DFT results

amorphous InGaZnO4, O atom (bonded to 3 In and 1 Zn; 2.95 Å from the defect) at an O vacancy holding one H (charge -1; as H on metal; the missing O was bonded to 1 In, 1 Ga and 1 Zn; nearest metals Zn at 2.0 Å, In at 2.1 Å, Ga at 2.2 Å, Ga at 2.6 Å and Ga at 2.9 Å) by HSE06 on r2SCAN geometries (remark: such values missed their lab check; a learned potential made the glass; it may ionize in a larger cell; metals trap two of the electrons, and in HSE06 such forms are almost never as stable as charge +1; the sign means little, as η is near 1) → ¹⁷O C_Q -2.53 MHz